Simulation summary

crystal  symmetry  functional  DOS near E$_{F}$ (about ±0.2 eV) [states/eV per atom]
ordered TiS$_{0.5}$Se$_{1.5}$  P3m1  TPSS  0.278